* NO adsorbate layer on the mixed Mo–Si termination of tetragonal MoSi2(110), supercell area of 1.25 nm²: r2SCAN+rVV10//rev-vdW-DF2 (remark: not checked against measurements; at best metastable in rev-vdW-DF2) E_ads per adsorbate at 0.8 nm⁻² (average, negative = bound) -3.27 eV, E_ads per adsorbate at 6.4 nm⁻² (average, negative = bound) -2.51 eV
* C6H6/C54-TiSi2(131) adlayer (Si/Ti-terminated substrate, axes a < b < c), supercell area of 1.11 nm²: rev-vdW-DF2 (remark: not checked against measurements) E_ads per adsorbate at 0.9 nm⁻² (average, negative = bound) -1.46 eV, E_ads per adsorbate at 1.8 nm⁻² (average, negative = bound) -1.13 eV, E_ads per adsorbate at 2.7 nm⁻² (average, negative = bound) -0.99 eV
* CO overlayer on Al3Sc(111) with both Al and Sc exposed, supercell area of 1.16 nm²: rev-vdW-DF2 (remark: not checked against measurements) E_ads per adsorbate at 3.4 nm⁻² (average, negative = bound) -1.16 eV, E_ads per adsorbate at 5.2 nm⁻² (average, negative = bound) -1.10 eV, E_ads per adsorbate at 6.9 nm⁻² (average, negative = bound) -1.02 eV, E_ads per adsorbate at 8.6 nm⁻² (average, negative = bound) -0.93 eV, E_ads per adsorbate at 10.3 nm⁻² (average, negative = bound) -0.87 eV
* CO overlayer on TiN(100) with both N and Ti exposed, supercell area of 1.07 nm²: RPBE//rev-vdW-DF2 (remark: not checked against measurements) E_ads per adsorbate at 0.9 nm⁻² (average, negative = bound) -0.49 eV, E_ads per adsorbate at 3.7 nm⁻² (average, negative = bound) -0.44 eV, E_ads per adsorbate at 5.6 nm⁻² (average, negative = bound) -0.41 eV, E_ads per adsorbate at 7.5 nm⁻² (average, negative = bound) -0.38 eV, E_ads per adsorbate at 9.3 nm⁻² (average, negative = bound) -0.33 eV, E_ads per adsorbate at 11.2 nm⁻² (average, negative = bound) -0.24 eV
* 1,3-CHD/Rh(111), 1.57 nm² cell, chd: 1,3-cyclohexadiene: optB88-vdW//rev-vdW-DF2 (remark: not checked against measurements; a forced packing, past saturation) E_ads per adsorbate at 3.2 nm⁻² (average, negative = bound) -1.59 eV
* NO adsorbate layer on Si-terminated IrSi(011), indexed with b < a < c, supercell area of 1.57 nm²: r2SCAN+rVV10//rev-vdW-DF2 (remark: not checked against measurements; may be too high, as it was run without spin) E_ads per adsorbate at 0.6 nm⁻² (average, negative = bound) -1.68 eV, E_ads per adsorbate at 2.5 nm⁻² (average, negative = bound) -1.70 eV, E_ads per adsorbate at 3.8 nm⁻² (average, negative = bound) -1.71 eV
* N(CH3)3 adlayer on the Al-terminated Al3Ti(110) surface, supercell area of 1.4 nm²: RPBE//rev-vdW-DF2 (remark: not checked against measurements) E_ads per adsorbate at 0.7 nm⁻² (average, negative = bound) -0.27 eV, E_ads per adsorbate at 1.4 nm⁻² (average, negative = bound) -0.19 eV, E_ads per adsorbate at 2.1 nm⁻² (average, negative = bound) -0.11 eV
* AlF overlayer on IrAl(110) with both Al and Ir exposed, supercell area of 1.02 nm²: optB88-vdW//rev-vdW-DF2 (remark: not checked against measurements; the surface itself rearranges; at best metastable in rev-vdW-DF2) E_ads per adsorbate at 12.7 nm⁻² (average, negative = bound) -2.34 eV
* an adlayer of N(CH3)3 on Mo(110), 1.12 nm² cell: optB88-vdW//rev-vdW-DF2 E_ads per adsorbate at 0.9 nm⁻² (average, negative = bound) -1.24 eV, E_ads per adsorbate at 1.8 nm⁻² (average, negative = bound) -1.17 eV, E_ads per adsorbate at 2.7 nm⁻² (average, negative = bound) -1.03 eV, E_ads per adsorbate at 3.6 nm⁻² (average, negative = bound) -0.87 eV
* C6H6/t-WSi2(112), Si-terminated surface, supercell area of 1.66 nm²: RPBE//rev-vdW-DF2 (remark: not checked against measurements) E_ads per adsorbate at 0.6 nm⁻² (average, negative = bound) 0.12 eV, E_ads per adsorbate at 1.2 nm⁻² (average, negative = bound) 0.15 eV, E_ads per adsorbate at 1.8 nm⁻² (average, negative = bound) 0.35 eV, E_ads per adsorbate at 2.4 nm⁻² (average, negative = bound) 0.47 eV
* an adlayer of CO on Si-terminated TiSi(210) (axes b < c < a), 0.97 nm² cell: RPBE//rev-vdW-DF2 (remark: not checked against measurements) E_ads per adsorbate at 10.3 nm⁻² (average, negative = bound) -0.61 eV, E_ads per adsorbate at 13.3 nm⁻² (average, negative = bound) -0.30 eV
* NO adlayer on the Sc/Si-terminated ScSi(010) surface (c < a < b), supercell area of 1.16 nm²: RPBE//rev-vdW-DF2 (remark: not checked against measurements; the surface itself rearranges; at best metastable in rev-vdW-DF2; the program warned about an electronic state) E_ads per adsorbate at 6.9 nm⁻² (average, negative = bound) -2.56 eV
* AlCl adsorbed on Ir(111), supercell area of 1.03 nm²: rev-vdW-DF2 (remark: not checked against measurements; lies above a mixture of thinner and denser layers in rev-vdW-DF2) E_ads per adsorbate at 2.9 nm⁻² (average, negative = bound) -3.60 eV, E_ads per adsorbate at 3.9 nm⁻² (average, negative = bound) -3.62 eV, E_ads per adsorbate at 4.8 nm⁻² (average, negative = bound) -3.61 eV, E_ads per adsorbate at 6.8 nm⁻² (average, negative = bound) -3.67 eV
* adlayer of dmbd on Al-terminated RuAl(100), 1.61 nm² cell, dmbd: 2,3-dimethylbutadiene: RPBE//rev-vdW-DF2 (remark: not checked against measurements; a forced packing, past saturation) E_ads per adsorbate at 3.7 nm⁻² (average, negative = bound) 0.52 eV, E_ads per adsorbate at 4.3 nm⁻² (average, negative = bound) 1.11 eV
* an adlayer of CO on Pt(111), 1.29 nm² cell: RPBE//rev-vdW-DF2 E_ads per adsorbate at 0.8 nm⁻² (average, negative = bound) -1.41 eV, E_ads per adsorbate at 2.3 nm⁻² (average, negative = bound) -1.36 eV, E_ads per adsorbate at 4.7 nm⁻² (average, negative = bound) -1.31 eV, E_ads per adsorbate at 7.0 nm⁻² (average, negative = bound) -1.25 eV, E_ads per adsorbate at 9.3 nm⁻² (average, negative = bound) -1.10 eV, E_ads per adsorbate at 11.7 nm⁻² (average, negative = bound) -0.83 eV
* an adlayer of NO on Hf/N-terminated HfN(100), 1.03 nm² cell: rev-vdW-DF2 (remark: not checked against measurements; the surface itself rearranges) E_ads per adsorbate at 5.8 nm⁻² (average, negative = bound) -2.66 eV, E_ads per adsorbate at 6.8 nm⁻² (average, negative = bound) -2.52 eV
* CO adlayer on the Si-terminated CoSi2(111) surface, supercell area of 1.12 nm²: r2SCAN+rVV10//rev-vdW-DF2 (remark: not checked against measurements; the surface itself rearranges; at best metastable in rev-vdW-DF2; a forced packing, past saturation) E_ads per adsorbate at 14.3 nm⁻² (average, negative = bound) -0.63 eV
* cod adlayer on Cu(111), 0.9 nm² cell, cod: 1,5-cyclooctadiene: r2SCAN+rVV10//rev-vdW-DF2 (remark: not checked against measurements; at best metastable in rev-vdW-DF2; a forced packing, past saturation) E_ads per adsorbate at 4.4 nm⁻² (average, negative = bound) 1.28 eV
* layer of adsorbed CH3 on β-Mo2N(001) with mixed Mo/N termination, supercell area of 1.08 nm²: r2SCAN+rVV10//rev-vdW-DF2 (remark: not checked against measurements) E_ads per adsorbate at 0.9 nm⁻² (average, negative = bound) -2.20 eV, E_ads per adsorbate at 2.8 nm⁻² (average, negative = bound) -2.26 eV, E_ads per adsorbate at 4.6 nm⁻² (average, negative = bound) -2.23 eV, E_ads per adsorbate at 5.6 nm⁻² (average, negative = bound) -2.24 eV, E_ads per adsorbate at 7.4 nm⁻² (average, negative = bound) -2.22 eV, E_ads per adsorbate at 8.3 nm⁻² (average, negative = bound) -2.16 eV
* an adlayer of chd on Ru(10-11), 0.93 nm² cell, chd: 1,3-cyclohexadiene: RPBE//rev-vdW-DF2 (remark: not checked against measurements) E_ads per adsorbate at 2.2 nm⁻² (average, negative = bound) -0.58 eV, E_ads per adsorbate at 3.2 nm⁻² (average, negative = bound) -0.17 eV
* adlayer of C6H6 on Al-terminated γ-TiAl(110), supercell area of 1.83 nm²: rev-vdW-DF2 (remark: not checked against measurements) E_ads per adsorbate at 0.5 nm⁻² (average, negative = bound) -0.49 eV, E_ads per adsorbate at 1.1 nm⁻² (average, negative = bound) -0.49 eV, E_ads per adsorbate at 1.6 nm⁻² (average, negative = bound) -0.49 eV, E_ads per adsorbate at 2.2 nm⁻² (average, negative = bound) -0.49 eV, E_ads per adsorbate at 2.7 nm⁻² (average, negative = bound) -0.47 eV
* CO adlayer on the Al-terminated Al3Ta(110) surface, supercell area of 1.4 nm²: rev-vdW-DF2 (remark: not checked against measurements; at best metastable in rev-vdW-DF2) E_ads per adsorbate at 13.6 nm⁻² (average, negative = bound) -0.62 eV
* NO overlayer on CoAl(110) with both Al and Co exposed, supercell area of 0.91 nm²: RPBE//rev-vdW-DF2 (remark: not checked against measurements; lies above a mixture of thinner and denser layers in rev-vdW-DF2) E_ads per adsorbate at 11.0 nm⁻² (average, negative = bound) -1.45 eV, E_ads per adsorbate at 16.5 nm⁻² (average, negative = bound) -0.69 eV
* Zn adatom layer on the (110) face of tungsten, supercell area of 1.14 nm²: r2SCAN+rVV10//rev-vdW-DF2 (remark: not checked against measurements; at best metastable in rev-vdW-DF2; lies above a mixture of thinner and denser layers in rev-vdW-DF2) E_ads per adsorbate at 14.9 nm⁻² (average, negative = bound) -2.28 eV
* NO adlayer on the Si-terminated NiSi2(111) surface, supercell area of 1.15 nm²: r2SCAN+rVV10//rev-vdW-DF2 (remark: not checked against measurements; the surface itself rearranges; at best metastable in rev-vdW-DF2; lies above a mixture of thinner and denser layers in rev-vdW-DF2) E_ads per adsorbate at 11.3 nm⁻² (average, negative = bound) -1.83 eV, E_ads per adsorbate at 12.2 nm⁻² (average, negative = bound) -1.64 eV
* CH3 adlayer on the Si-terminated NbSi2(10-12) surface, supercell area of 1.53 nm²: r2SCAN+rVV10//rev-vdW-DF2 (remark: not checked against measurements; the surface itself rearranges; at best metastable in rev-vdW-DF2; may be far too high, as forms that rebuild the surface were set aside) E_ads per adsorbate at 11.1 nm⁻² (average, negative = bound) -1.72 eV, E_ads per adsorbate at 11.7 nm⁻² (average, negative = bound) -1.58 eV
* CO adsorbed on Ni-terminated δ-Ni2Si(100) (axes b < a < c), supercell area of 1.05 nm²: RPBE//rev-vdW-DF2 (remark: not checked against measurements) E_ads per adsorbate at 11.5 nm⁻² (average, negative = bound) -0.61 eV
* NO overlayer on NiAl(110) with both Al and Ni exposed, supercell area of 0.94 nm²: rev-vdW-DF2 (remark: not checked against measurements; the surface itself rearranges) E_ads per adsorbate at 8.5 nm⁻² (average, negative = bound) -1.70 eV
* PF3 adsorbed on Co(0001), supercell area of 0.85 nm²: rev-vdW-DF2 (remark: not checked against measurements) E_ads per adsorbate at 1.2 nm⁻² (average, negative = bound) -1.49 eV, E_ads per adsorbate at 2.4 nm⁻² (average, negative = bound) -1.51 eV, E_ads per adsorbate at 3.5 nm⁻² (average, negative = bound) -1.53 eV, E_ads per adsorbate at 4.7 nm⁻² (average, negative = bound) -1.55 eV, E_ads per adsorbate at 5.9 nm⁻² (average, negative = bound) -1.08 eV
* NO adlayer on the Si-terminated TaSi2(10-12) surface, supercell area of 1.53 nm²: RPBE//rev-vdW-DF2 (remark: not checked against measurements; the surface itself rearranges) E_ads per adsorbate at 0.7 nm⁻² (average, negative = bound) -2.05 eV, E_ads per adsorbate at 2.6 nm⁻² (average, negative = bound) -1.88 eV, E_ads per adsorbate at 3.9 nm⁻² (average, negative = bound) -1.79 eV, E_ads per adsorbate at 7.9 nm⁻² (average, negative = bound) -1.58 eV